{"formula": "alpha-gallium oxide", "sg": "R3̄c, No. 167", "case": "H_O center, charge +1, no free-carrier scattering, 1e20 defects/cm³", "xc": "PBEsol (partly with r2SCAN force constants) + T-matrix and Boltzmann transport", "remark": "the same calculation in r2SCAN missed its lab check on dopants that give free carriers; the defect's scattering is probably a little low", "mean phonon relaxation rate due to defect scattering at 1.5 THz [ns⁻¹]": 0.91, "mean phonon relaxation rate due to defect scattering at 2 THz [ns⁻¹]": 3.3, "mean phonon relaxation rate due to defect scattering at 3 THz [ns⁻¹]": 35, "mean phonon relaxation rate due to defect scattering at 4 THz [ns⁻¹]": 43, "mean phonon relaxation rate due to defect scattering at 6 THz [ns⁻¹]": 44, "mean phonon relaxation rate due to defect scattering at 8 THz [ns⁻¹]": 62}